CSi in R-3m was studied in DFT (PBE), where its density equals 3.12 g/cm³ and its cohesive energy equals 6.33 eV per atom. Measurements on CSi (hexagonal, P63mc) find a density of 3.21 g/cm³ (293 K). Measurements on CSi (zincblende, F-43m) find a cohesive energy of 6.15 eV per atom.